Calculated properties

Calculations on NiSi [Pmmn] with PBEsol yield an electronic DOS in a window of about ±0.4 eV centered on the Fermi energy of 0.277 states/eV per atom.
With PBE+U, we obtain for oxygen on the nitrogen site (site 4 of 4) in MoWN$_2$ [No. 156] (1 in 16) an electronic DOS in a window of about ±0.4 eV centered on the Fermi energy of 0.380 states/eV per atom.
With r2SCAN, we obtain for Bi substituting for Cu in HgBa2CuO4 [P4/mmm] (1 in 4) (remark: doubtful) an electronic DOS in a window of about ±0.4 eV centered on the Fermi energy of 0.223 states/eV per atom.
Calculations on Nb$_5$SbO$_6$ [No. 139] with r2SCAN+rVV10 yield an electronic DOS in a window of about ±0.4 eV centered on the Fermi energy of 0.334 states/eV per atom.
With r2SCAN, we obtain for scandium on the calcium site in HgCaGeSb$_2$ [No. 187] (1 in 6) an electronic DOS in a window of about ±0.4 eV centered on the Fermi energy of 0.431 states/eV per atom.
Calculations on AlIn$_2$PSb$_2$ [No. 156] with PBE yield an electronic DOS in a window of about ±0.4 eV centered on the Fermi energy of 0.073 states/eV per atom.
With PBEsol, we obtain for In substituting for Si (next to 5 Ge, 1 Mo and 4 W) in MoW3Ge4Si4 [I4mm] (12.5% In) an electronic DOS in a window of about ±0.4 eV centered on the Fermi energy of 0.232 states/eV per atom.
With PBE, we obtain for a neutral vacant niobium site (6-fold site) in NbTaCN [No. 143] (36-atom cell) an electronic DOS in a window of about ±0.4 eV centered on the Fermi energy of 0.405 states/eV per atom.